Simulation summary

According to r²SCAN ΔSCF, a N-for-O substitution adjacent to a Cu interstitial in m-HfO<sub>2</sub> (charge +2, on the O site with 3 Hf at 2.04 to 2.14 Å, atom: N with 1 Cu at 1.84 Å and 3 Hf at 2.15 to 2.20 Å, part of the defect) (remark: such values missed their lab check) has a N 1s XPS chemical shift vs. N on the O site (q = -1) of 1.48 eV, an initial-state component of the N 1s XPS chemical shift, referenced to nitrogen substituting for oxygen in the -1 charge state of 1.85 eV and a final-state contribution to the N 1s core-level shift relative to N on the O site in charge state -1 of -0.37 eV.
According to r²SCAN ΔSCF on r²SCAN+rVV10 geometries, an N atom (bonded to 2 C and Hf) of intact adsorbed Hf(NMe2)4 on OH-terminated AlN(0001) with H<sub>2</sub>O replacing OH on one in four of the top Al atoms (at a coverage of 1.00/nm²) (remark: not checked against measurements; the slab has an unscreened polarization field; the surface is metastable, as it has a lower form; at best metastable, as a reacted form is lower) has a N 1s core-electron binding energy shift (ΔCEBE) relative to N coordinated by 2 C and one Hf in the free TDMAH molecule of -0.90 eV, an initial-state contribution to the N 1s core-level shift relative to N bonded to 2 C and Hf in gas-phase Hf(NMe2)4 of -0.05 eV and an electronic relaxation contribution to the nitrogen 1s core-electron binding energy shift relative to N bound to 2 C and Hf in gas-phase Hf[N(CH3)2]4 of -0.85 eV.